DFT results

## LiCa4TaNb2O12 (space group I4/mmm)
evGW@r2SCAN results
calculated direct gap Eg,dir: 5.097 eV

## C5H5ClIN (space group P21/m)
evGW0@PBEsol results
calculated direct gap Eg,dir: 4.908 eV

## LiAuH2 (space group R-3m)
rVV10 results
calculated direct gap Eg,dir: 0.657 eV

## Ca2LuAgTe4 (space group P2/m)
r2SCAN0 results
calculated direct gap Eg,dir: 2.532 eV

## LiBa4Bi3O12 (space group Im-3m), -1% [111] uniaxial strain
HSE06 hybrid DFT results
calculated direct gap Eg,dir: 2.068 eV
strain energy: 0.835 meV per atom
tension-positive uniaxial stress: -1.548 GPa

## stannite Cu2HgGeS4
SCAN results
calculated direct gap Eg,dir: 0.280 eV
experimental value: Cu2HgGeS4 (high-temperature orthorhombic, Pmn21): band gap = 1.6 eV

## CsAgAu2Se2 (space group C2/m), (001) plane strained biaxially by +1.6%
HSE06 hybrid DFT results
calculated direct gap Eg,dir: 2.996 eV
hole conductivity effective mass (directional harmonic mean): 0.573 m0
strain energy: 0.909 meV per atom
average in-plane stress (tensile positive): 0.210 GPa

## ordered Cd0.4Hg0.6S0.4Se0.6 (space group Cm)
B1WC results
calculated direct gap Eg,dir: 0.483 eV